1. β-Si3N4 in P63/m, P on N's site, on the N site with 3 Si neighbours at a mean 1.74 Å, net spin 1 μB at charge -1 and 0 μB at charge -2, in a metastable form at charge -1: HISS (remark: one charge is never the lowest (negative U); such values missed their lab check) vertical emission energy for radiative capture of an electron by the defect in charge state -1 1.11 eV, E$_{abs}$ for electron photoemission to the conduction band from q = -2 (vertical) 3.31 eV, vertical optical emission energy, defect to valence band, charge -2 before capture 3.32 eV, vertical optical ionization energy, hole to the valence band, initial charge state -1 5.51 eV
2. reaction Ru(acac)(CO)2* → Ru(CO)2* + acac* on Ru/Si-terminated CsCl-type RuSi(110), acac: acetylacetonate: r²SCAN+rVV10//rev-vdW-DF2 (remark: this method puts whole depositions too far uphill) ΔE$_r$ (each adsorbed species calculated separately) 0.49 eV
3. wurtzite AlN with Ga on 16.7% of the cation sites and Y on 16.7% of the cation sites, stress-free, one quasi-random Al32Ga8Y8N48 cell: r2SCAN longitudinal acoustic velocity along c (open circuit) 8.75 km s⁻¹
4. reaction Ru(CH2CHCHCH2)(CO)3(g) + 1/3 (CH3)3CNH2(g) → Ru(s) + CH2CHCHCH2(g) + 5/6 CH3CCH(g) + 3/2 CO2(g) + 1/3 HCN(g): rev-vdW-DF2 (remark: this method missed its lab check, putting depositions too far uphill) electronic contribution to the reaction energy 1.72 eV, ΔG$_{rxn}$ (200 °C, each gas at 1 bar) -0.03 eV, ΔG$_{rxn}$ (300 °C, each gas at 1 bar) -0.37 eV, ΔG$_{rxn}$ (400 °C, each gas at 1 bar) -0.70 eV
5. gaseous HfF4(OMe2), name: (dimethyl ether)tetrafluorohafnium: ωB97X-D3(BJ) Hirshfeld partial charge on hafnium 0.89 e, Hirshfeld charge on each F atom -0.28 e, Hirshfeld charge on the dimethyl ether ligand 0.26 e
6. B-doped wurtzite AlN with B on 25% of cation sites, filling adjacent (0001) planes one after another, no external stress, supercell composition Al$_{36}$B$_{12}$N$_{48}$: LDA low-frequency dielectric constant for E ⊥ c, clamped cell 8.43, clamped static relative permittivity along the c axis 9.32
7. gaseous Ni(CH3O)(acac), acac: acetylacetonate: r²SCAN-D4//ωB97X-D3(BJ) (remark: the singlet is spin-contaminated, so the true gap may be twice this) relative energy of the singlet (triplet taken as zero) 26.2 kJ/mol
8. gas-phase reaction Se(CF3)2 → Se(CF3) + CF3: a collision-limit estimate on ωB97M(2)//PBE0-D3(BJ) (remark: not checked against measurements) upper-limit estimate of log10(k$_∞$ / s⁻¹) at T = 200 °C -10.0, upper-limit estimate of log10(k$_∞$ / s⁻¹) at T = 300 °C -4.9, upper-limit estimate of log10(k$_∞$ / s⁻¹) at T = 400 °C -1.3
9. bare (110)-oriented molybdenum surface, C atom (bonded to 3 F and C; C-F 1.33 to 1.38 Å, C-C 1.50 Å) of intact adsorbed hexafluoroacetylacetone (enol), adsorbed at a surface density of 0.89 × 10¹⁴ per cm²: PBEsol ΔSCF on r²SCAN+rVV10 geometries (remark: not checked against measurements) core-level C 1s binding-energy shift (relative to C bonded to 3 F and C in gaseous Hhfac, 1.34, 1.34, 1.34 and 1.52 Å from its heavy neighbours, after adding the adsorbate-free surface's work function) -2.49 eV
10. non-crystalline InGaZnO$_4$, O atom (bonded to 1 In, 1 Ga and 1 Zn; to 1 In, 2 Ga and 1 Zn without the defect; 2.63 Å from the defect) at an O vacancy holding one H (charge +1; as H on metal; the missing O was bonded to 1 In, 1 Ga and 1 Zn; nearest metals Zn at 2.0 Å, Ga at 2.0 Å, In at 2.5 Å, Ga at 2.7 Å and Ga at 3.1 Å): HSE06 on r²SCAN geometries (remark: such values missed their lab check; a learned potential made the glass; the sign means little, as η is near 1) oxygen-17 quadrupolar coupling C_Q -3.65 MHz
11. gas-phase reaction HfCpCl3 + B(OH)(OSiH3)2 → Hf(OB(OSiH3)2)Cl3 + CpH, second reactant: a molecular model of boron's hydroxyl; surface modeled: silica: transition-state theory with Eckart tunneling on ωB97M-V//ωB97X-D3(BJ) (remark: not checked against measurements; another of the model's groups binds in the highest saddle, which may lie too low; part of the path wasn't followed, so the barrier may be higher) log10 of the fraction of collisions leading to reaction at 100 °C (high-pressure limit) -17.3, log10 of the fraction of collisions leading to reaction at 200 °C (high-pressure limit) -15.3, log10 of the fraction of collisions leading to reaction at 300 °C (high-pressure limit) -13.9, log10 of the fraction of collisions leading to reaction at 400 °C (high-pressure limit) -12.9
12. amorphous Ga-Zn mixed oxide with a molar Ga-to-Zn ratio of 1:1, O atom (bonded to 4 Zn; 2.89 Å from the defect) at an O vacancy (charge +2; the missing O was bonded to 1 Ga and 3 Zn; nearest metals Ga at 2.5 Å, Zn at 2.6 Å, Zn at 2.7 Å, Zn at 2.8 Å and Ga at 3.6 Å): r2SCAN (remark: not checked against measurements; a learned potential made the glass; includes a lasting rearrangement of the glass; without the cell's charged background, about 0.2 eV higher per unit of positive charge; with the core hole its sign may differ) initial-state chemical shift of the O 1s binding energy from its mean in the defect-free film 0.12 eV, initial-state contribution to the O 1s binding energy shift, referenced to the same atom with no defect present 0.64 eV
13. amorphous In-Ga-Zn oxide (In:Ga:Zn = 10:1:1), O atom (neighbours In at 2.04 Å (which has 5 O), In at 2.08 Å (5 O), In at 2.22 Å (5 O); 2.71 Å from the defect) at interstitial H (charge -1; as H on metal; nearest metals In at 1.8 Å, In at 1.8 Å, In at 3.2 Å, In at 3.3 Å and In at 3.5 Å): r²SCAN ΔSCF (remark: not checked against measurements; a learned potential made the glass; usually not the lowest form at this charge; includes a lasting rearrangement of the glass; without the cell's charged background, about 0.2 eV higher per unit of positive charge) O 1s XPS binding energy shift vs. the mean over O atoms in the defect-free film -0.19 eV
14. Pca2_1 Hf$_{0.5}$Zr$_{0.5}$O$_2$:(Al,Y) with 3.12% Al and 3.12% Y on the cation sublattice and 1.56% charge-compensating V_O on the O sublattice, no applied stress, one SQS realization with cell contents Hf$_{15}$Zr$_{15}$AlYO$_{63}$: LDA (remark: not checked against measurements) theoretical energy gap (counting any defect levels) 3.66 eV
15. Si$_3$H$_8$(a) → SiH$_3$SiH$_2$(a) + SiH$_3$(a) at the Si-terminated NbSi$_2$(10-12) surface: r²SCAN+rVV10//rev-vdW-DF2 (remark: the same calculation in rev-vdW-DF2 missed its lab check; it probably has a faster way to split; no saddle was found on the path) energy barrier of the proposed pathway from the adsorbed reactant 0.00 eV, energy of the highest point on the proposed path relative to the gas-phase reactant -1.59 eV
16. one Pd atom on a free-standing 1H-MoS$_2$ monolayer with an S tetravacancy, two adjacent sites vacant in both the top and bottom faces: RPBE on r²SCAN+rVV10 geometries (remark: the same calculation in r2SCAN+rVV10 missed its lab check) E$_{bind}$ at the most favourable binding site, free-atom reference, positive when bound 3.13 eV, E$_{TS}$ − E$_{free}$ atom for penetration through the sheet -0.17 eV, energy change from an adatom on the pristine sheet to the most stable site -1.60 eV, transition-state energy for passing through the sheet, relative to an adatom on the pristine sheet 1.35 eV
17. α-cristobalite SiO$_2$ (101) with silanol number α$_{OH}$ = 4.9 nm⁻² (single silanols), O atom (in a molecule with no bond to the surface; bonded to C; accepting 2 H bonds from O) of intact adsorbed HCOOH, adsorbed at a surface density of 0.61 × 10¹⁴ per cm²: PBEsol ΔSCF on r²SCAN+rVV10 geometries (remark: not checked against measurements) O 1s BE shift (reference: O attached to C in HCOOH vapor) -0.19 eV
18. single gas-phase pair of neutral Rb and Tc atoms, lowest state identified, atoms colliding head-on, vs. initial relative kinetic energy: scalar-relativistic r²SCAN (remark: not checked against measurements; r2SCAN's free Tc atom has a configuration that isn't the lowest in CCSD(T)) minimum interatomic separation R$_{min}$ in a collision at 1 eV 2.234 Å, minimum interatomic separation R$_{min}$ in a collision at 3 eV 1.972 Å, minimum interatomic separation R$_{min}$ in a collision at 10 eV 1.689 Å, minimum interatomic separation R$_{min}$ in a collision at 30 eV 1.435 Å, minimum interatomic separation R$_{min}$ in a collision at 100 eV 1.150 Å, minimum interatomic separation R$_{min}$ in a collision at 300 eV 0.905 Å
19. Rh-for-Ta substitution in amorphous Ni$_{50}$Ta$_{50}$, mean of the per-site values: RPBE on r²SCAN geometries (remark: not checked against measurements; a learned potential made the glass; only 2 sites gave a value) substitution energy with bulk Rh and bulk Ta as reference states -0.85 eV
20. alpha-TeO$_2$, $\mathrm{Nb_{Te}}$ center: r2SCAN distance between Nb and its nearest neighbor O in the +1 charge state 1.79 Å, off-center displacement of Nb (charge state +1) 0.23 Å, distance between Nb and its nearest neighbor O in the -1 charge state 1.81 Å, off-center displacement of Nb (charge state -1) 0.14 Å
21. cyclopentadiene adsorbed on Hf/N-terminated HfN(100): RPBE//rev-vdW-DF2 (remark: the same calculation in rev-vdW-DF2 missed its lab check on binding energies; the program warned about an electronic state) ΔG$_{ads}$ (harmonic approximation, 200 °C, 10 Pa) 0.69 eV, ΔG$_{ads}$ (harmonic approximation, 300 °C, 10 Pa) 0.97 eV, ΔG$_{ads}$ (harmonic approximation, 400 °C, 10 Pa) 1.24 eV
22. electron ionization of gaseous Fe(CO)$_3$(OH$_2$) with neutral loss of Fe(CO)$_3$ to leave H$_2$O⁺ and 2 free electrons: r²SCAN-D4//ωB97X-D3(BJ) (remark: not checked against measurements) thermodynamic threshold (T = 0 K) 13.22 eV
23. AlCl₃ adsorbed on fluorinated rutile GeO₂(110) with 5.6 terminal and 5.6 bridging F per nm², coverage 0.93 per nm², reacted: split into AlFCl2 (with F from the surface, on F) and Cl (on Ge), 1 Al-Cl bond opened: RPBE-D3//r²SCAN+rVV10 (remark: not checked against measurements; depends on the slab's thickness; counts from the monomer, though the vapour can be largely dimers; other products may be lower) reaction energy for chemisorption from the gas, with reaction at the surface (negative = exothermic) -0.78 eV
24. gas-phase reaction YCp3(PMe3) → YCp3 + PMe3: a collision-limit estimate on PBE0-D3(BJ) (remark: not checked against measurements) upper-limit estimate of log10(k$_∞$ / s⁻¹) at T = 200 °C 8.6, upper-limit estimate of log10(k$_∞$ / s⁻¹) at T = 300 °C 10.4, upper-limit estimate of log10(k$_∞$ / s⁻¹) at T = 400 °C 11.6
25. aqueous cleavage of the Si-Si bond of SiH(OSiH3)2-SiH3 (a cluster model of silicon's native oxide) by F⁻, 3 additional explicit water molecules, 1 M etchant, associative mechanism: PBE0-D3(BJ)/SMD//B3LYP-D4 (remark: this method missed its lab check; the change with temperature is unreliable; B3LYP-D4 and ωB97M-V disagree, so the saddle may be misplaced) per-bond log10 TST rate (rate in s⁻¹) for 1 M etchant at T = 80 °C 2.0
26. zinc-blende AlAs in F-43m, interstitial Si: DD-RSH-CAM (remark: a lower state may be missing; a charge may not be stable; this method missed its lab check) minimum stable charge q$_{min}$ -2 e
27. transformation of Si(CH$_3$)$_3$(NHSiH$_3$) plus HF into SiF(CH$_3$)$_3$ plus SiH$_3$(NH$_2$) under aqueous conditions, purely implicit solvation in pure water, undissociated molecules at 1 M: DLPNO-CCSD(T)/CBS//B3LYP-D4 plus ωB97M-V/SMD solvation (remark: checked against only a few measurements; the continuum hydrates HF too weakly) Δ$_r$G(25 °C) -80.8 kJ/mol
28. hydrolytic cleavage of the silicon–oxygen bond of the SiO$_2$ model compound Si(OH)$_3$-OSiH$_3$ by H2O in an aqueous medium, associative mechanism, in pure water, 4 extra water molecules treated explicitly: ωB97M-V/SMD//B3LYP-D4 (remark: this method missed its lab check; in ωB97M-V/SMD it lies below a neighboring minimum, so is no barrier from that side) Gibbs energy ΔG of transition state 2 (transfer of hydrogen) relative to the infinitely separated reactants at 25 °C 79.6 kJ/mol, Gibbs free energy of TS3 (Si-O bond cleavage) relative to the separated reactants at 25 °C 71.0 kJ/mol
29. monoclinic HfO2 in P21/c, Re on Hf's site, net spin 1 μB at charge +2 and 2 μB at charge +1: HISS (remark: such values missed their lab check) free-to-bound emission linewidth at 0 K (electron capture in charge state +2) 0.57 eV
30. cubic BAs in F-43m, cubic, interstitial H diffusion, path: the lowest for long-range travel, charge -1: HSE06 (remark: not checked against measurements) migration barrier 1.08 eV, migration volume (positive if pressure raises the barrier) 0.5 Å³, dE_m/dε for in-plane biaxial strain, (001) plane (ε > 0 in tension, min. over orientations) -52 meV/%, maximum ∂E$_m$/∂ε$_{biax}$ over orientations, (001) plane, tensile strain positive 81 meV/%, minimum strain derivative of the migration barrier over orientations, uniaxial stress along [110] (tensile strain positive) -121 meV/%, maximum strain derivative of the migration barrier over orientations, uniaxial stress along [110] (tensile strain positive) 71 meV/%
31. extra O atom at an interstitial site near the amorphous HfO$_2$/amorphous InGaZn$_4$O$_7$ interface, 2.8 Å into the amorphous InGaZn4O7 from interface 1, bonded to 1 In + 1 O + 1 Zn at charge +1, bonded to 1 Ga + 3 Zn at charge -2: HSE06 (remark: one site in one model; this method missed its lab check) Fermi contact coupling of 17O at the atom carrying the most spin, charge state +1 -51.6 MHz
32. α-AlF$_3$ (01-12) surface with one additional AlF$_3$ unit on it, added Al atom (originally bonded to 5 F) carrying 3 Cl (the surface has 3 F fewer), surface area of 1.92 nm² per cell: r²SCAN+rVV10 (remark: a state may be metastable) q$_{Bader}$(Al) 2.54 e, total Bader charge on the ligands -2.41 e, Al atom outward displacement 0.28 Å, shortest bond length between the Al atom and the surface 1.81 Å, CN of Al to the surface (remaining bonds, excluding ligands) 2